Simulation summary

[GW (G0W0 from r2SCAN)] Be2B2O5 [Cmc21], start: r²SCAN: theoretical Eg = 11.10 eV
[HSE] NbTeBr2Cl [P2/c]: theoretical Eg = 1.63 eV
[r²SCAN] RbAgF4 [I4/mcm]: theoretical Eg = 2.33 eV
[HSE] Cs2LiGaF6 [P-3m1]: theoretical Eg = 8.81 eV